First-principles data

Compound; System; Theory; Remark; Result
aqueous cleavage of the B-O bond of [B(OH)F2-OSiH3]⁻ (a cluster model of borosilicate glass) by HF with H3O⁺; microsolvated with 3 more H2O, 1 mol/L etchant, pre-formed etchant complex, dissociative pathway; ωB97M-V/SMD//B3LYP-D4; this method missed its lab check; "reactant-complex free energy at 25 °C, referenced to the free reactants -12.5 kJ mol⁻¹; relative free energy of the product complex (PC) at 25 °C, with the sum of the isolated reactants set to zero -26.2 kJ mol⁻¹"
inward diffusion of N at the Si-terminated hexagonal MoSi2(10-11) surface; the most weakly bound atom of an adsorbed layer of 5.6 N atoms/nm² (4 per cell), with the others left on the surface, from its most stable site up to 2.15 Å deep to that 2.15 to 4.3 Å deep; BEEF-vdW on rescaled rev-vdW-DF2 geometries; "not checked against measurements; the layer reconstructs the surface, and other reconstructions may be lower; metastable, as a structure with another adatom moved lies lower; a lower route may have been missed"; effective barrier for the overall process, ZPE not included 2.33 eV